the reaction SiHOCH(CH2N(CH3)2)(CH3)* → SiOCH(CH2N(CH3)2)(CH3)* + H* on Ni/Si-terminated NiSi(111) was studied in rev-vdW-DF2 (remark: not checked against measurements; the surface itself rearranges), where its reaction energy with each species adsorbed separately equals -1.07 eV.
RuOF4* dissociation to RuOF3* + F* at the (0001) surface of ruthenium was studied in optB88-vdW//rev-vdW-DF2 (remark: this method puts whole depositions too far uphill), where its reaction energy with each species adsorbed separately equals -0.43 eV.
The reaction O-H* + PH2(tBu) → O-PH(tBu)* + H2 (PH2(tBu) = (tert-butyl)phosphine) on OH-terminated amorphous HfO2 (6.7 OH nm⁻²) (1.19 nm² periodic slab model) was studied in r2SCAN+rVV10 (remark: not checked against measurements; one patch of a glass that a learned potential made; other bonds change too), where its net reaction energy with reactants and products at infinite separation equals 0.35 eV.
the dissociation of adsorbed TiI2 into adsorbed TiI and I on the N/Ti-terminated TiN(100) surface was studied in rev-vdW-DF2 (remark: this method puts whole depositions too far uphill), where its reaction energy with each species adsorbed separately equals 1.18 eV.
Within optB88-vdW//rev-vdW-DF2, the reaction RuCl4* + SiH3* → RuCl3* + SiH3Cl* on Ru/Si-terminated CsCl-type RuSi(110) (remark: this method puts whole depositions too far uphill) is found to have a reaction energy with each species adsorbed separately of -0.28 eV.
Within rev-vdW-DF2, breakdown of AlH(CH2CHCH2) already adsorbed on Al/Co-terminated CoAl(110) into AlH* and CH2CHCH2* (remark: this method puts whole depositions too far uphill) is found to have a reaction energy with each species adsorbed separately of -0.11 eV.
Within rev-vdW-DF2, the reaction CH3O* → CH3* + O* on Al/Sc-terminated Al3Sc(111) (remark: not checked against measurements) is found to have a reaction energy with each species adsorbed separately of -1.33 eV.
CCHCHCC(ads) → CHCHCC(ads) + C(ads) on mixed-terminated (Al/Ir) IrAl(110) was studied in rev-vdW-DF2 (remark: not checked against measurements), where its reaction energy with each species adsorbed separately equals 0.93 eV.
Within r2SCAN+rVV10//rev-vdW-DF2, the reaction Al(CH3)3Cl* + TiCpCl2* → Ti(CH3)CpCl2* + Al(CH3)2Cl* on Al-terminated Al3Ti(110) (remark: this method puts whole depositions too far uphill; may include the slab's own magnetism; an adsorbate has partly split) is found to have a reaction energy with each species adsorbed separately of 0.59 eV.
surface decomposition of CH3CH2CH* to CH3CH2C* + H* on the Si termination of Mo3Si(110) was studied in RPBE//rev-vdW-DF2 (remark: not checked against measurements), where its reaction energy with each species adsorbed separately equals 0.36 eV.
Within PBE0-D3(BJ) on r2SCAN+rVV10 geometries, the reaction Si-H + H2O → Si-OH + H2 of one molecule with one Si-H bond in Si44N62H26 model of a-SiN:H with 20% hydrogen content (for a single 1.48 Å bond judged typical, the attacked silicon binding hydrogen at 1.48 Å and three nitrogen atoms at 1.74, 1.75 and 1.78 Å, the leaving hydrogen binding 1 Si) (remark: the same calculation in r2SCAN+rVV10 missed its lab check on reaction energies; the glass is a bond-switching model) is found to have an E_products − E_reactants (free molecule and empty glass as reactants, byproduct removed to the gas phase) of -1.01 eV.
RhCl(PF3)2* + H* -> Rh(PF3)2* + HCl* on Al/Rh-terminated RhAl (110) was studied in optB88-vdW//rev-vdW-DF2 (remark: this method puts whole depositions too far uphill), where its reaction energy with each species adsorbed separately equals 0.59 eV.
the reaction SiF2CH3* → SiFCH3* + F* on Si-terminated IrSi(011) (axes b < a < c) was studied in optB88-vdW//rev-vdW-DF2 (remark: not checked against measurements), where its reaction energy with each species adsorbed separately equals -0.52 eV.
the reaction CH2CHC* → CHCHC* + H* on Co/Si-terminated CoSi(100) was studied in rev-vdW-DF2 (remark: not checked against measurements), where its reaction energy with each species adsorbed separately equals 0.28 eV.
the reaction Mo(N(CH3)2)3* → Mo(N(CH3)2)2* + N(CH3)2* on Mo(321) was studied in r2SCAN+rVV10//rev-vdW-DF2 (remark: this method puts whole depositions too far uphill), where its reaction energy with each species adsorbed separately equals -1.22 eV.
Within optB88-vdW//rev-vdW-DF2, the reaction AlH(iPr-amd)* → Al(iPr-amd)* + H* on Al/Ni-terminated NiAl(110) (iPr-amd: N,N'-diisopropylacetamidinate) (remark: this method puts whole depositions too far uphill) is found to have a reaction energy with each species adsorbed separately of -0.05 eV.
The reaction Ru(dmbd)(CO)3 → Ru(dmbd)(CO)2* + CO (Ru(dmbd)(CO)3 = tricarbonyl(2,3-dimethylbutadiene)ruthenium) at a full inhibitor layer of butylphosphonic acid (bound by BuPO3H2 + OH* → PC4H10O3* + H2O; 3.4 per nm²), less one molecule per cell, on amorphous SiO2 with 4.1 OH per nm² (1.45 nm² cell) was studied in rev-vdW-DF2//r2SCAN+rVV10 (remark: not checked against measurements; a spectator ligand has slipped on or left its metal; one patch of a glass that a learned potential made; the slab has a lower form), where its net reaction energy with reactants and products at infinite separation equals 2.05 eV.
Within rev-vdW-DF2, the reaction Co(Me-amd)2* → Co(CH3NC(CH2)NCH3)(Me-amd)* + H* on Si-terminated CoSi2(111) (Me-amd: N,N'-dimethylacetamidinate) (remark: this method puts whole depositions too far uphill) is found to have a reaction energy with each species adsorbed separately of -0.29 eV.
the reaction H2O* + O* → 2 OH* on Si-terminated C54-TiSi2(111) was studied in RPBE//rev-vdW-DF2 (remark: not checked against measurements), where its reaction energy with each species adsorbed separately equals -0.18 eV.
The reaction Ru(tmm)(CO)3 → Ru(tmm)(CO)2* + CO* (Ru(tmm)(CO)3 = tricarbonyl(trimethylenemethane)ruthenium) at a full inhibitor layer of acetylacetone (enol) (bound by Hacac → C5H7O2* + ½ H2; 2.7 per nm²) on clean Cu(111) surface (1.48 nm² periodic slab model) was studied in rev-vdW-DF2//r2SCAN+rVV10 (remark: not checked against measurements; the inhibitors move aside, over an unknown barrier), where its ΔE, separated reactants → adsorbed products equals -0.25 eV.
Within rev-vdW-DF2//r2SCAN+rVV10, the reaction N-H* + Hf(OtBu)4 → N-Hf(OtBu)3* + tBuOH (Hf(OtBu)4 = tetrakis(tert-butoxo)hafnium) at a full inhibitor layer of butanal (bound by butanal → C4H8O*; 0.9 per nm²) on a-Si3N4 slab terminated by NH2 (4.3 nm⁻²) and NH (4.3 nm⁻²) (1.16 nm² periodic slab model) (remark: not checked against measurements; its edge-sharing tetrahedra may be unusually reactive; one patch of a glass that a learned potential made; the slab has a lower form) is found to have a ΔE, separated reactants → adsorbed products of -0.94 eV.
the reaction TaNF* → TaF* + N* on N-terminated ε-TaN(10-11) was studied in r2SCAN+rVV10//rev-vdW-DF2 (remark: this method puts whole depositions too far uphill), where its reaction energy with each species adsorbed separately equals 1.03 eV.
CH2CCH* dissociation into CH2C* and CH* on Co(0001) was studied in optB88-vdW//rev-vdW-DF2 (remark: not checked against measurements), where its reaction energy with each species adsorbed separately equals 0.26 eV.
Within RPBE//rev-vdW-DF2, COH* dissociation to CO* + H* at the (111) surface of iridium (remark: not checked against measurements) is found to have a reaction energy with each species adsorbed separately of -0.86 eV.